YRhPtSi2 (P4/nmm), (112) surface, ending in PtSi over Y2Rh2Si2; r2SCAN meta-GGA; work function Φ: 4.3 eV
Mo8P5 (Pm), (001) surface, ending in Mo over Mo and P; r2SCAN meta-GGA; work function Φ: 4.5 eV